optPBE-vdW run on Al3 As2 Ga1 P1 Sb1 (Cm, No. 8) finished: orientationally averaged effective hole mass (harmonic average) = 0.191 mₑ, max. Γ phonon freq. (computed cell) = 373.4 cm-1, energy of mixing ΔE_mix (reference states: GaAl₃P₃Sb and GaAl₃As₃Sb, both in space group R3m) = 3.237 meV per atom
PET-OMat-S (machine-learned potential) run on Ba2 Ir1 O6 Zn1 (Fm3̄m, No. 225) (remark: not the ground state) finished: average volume per atom = 13.8 A^3/atom
DFT-r2SCAN run on BaAu2GaGe (I-4m2), -2.25% biaxial strain in the (110) plane finished: lowest optical phonon frequency at Γ (imaginary shown as negative) = 55.30 cm-1
DFT-r2SCAN run on YZnGa (P63mc) finished: a = 4.381 angstrom, c = 7.202 angstrom, mass per unit volume = 6.215 g cm⁻³, mean nearest-neighbour (NN) spacing = 2.705 angstrom, smallest first-neighbour distance of yttrium = 2.960 angstrom, first-shell Y bond distance (max.) = 3.601 angstrom